formula, space group, case, method, atomic volume [A^3/atom]
CoZnSn2O6, "R3, rhombohedral", -, rigid-ion Morse (force field), 11.4
W2Ru5Ir, "Amm2, orthorhombic", -, GGA-PBEsol, 13.9
TaPt, Cmcm, -3% biaxial strain in the (010) plane, BEEF-vdW, 16.5
InAl2BN4, "P-42m, tetragonal", 10 GPa, r²SCAN, 9.8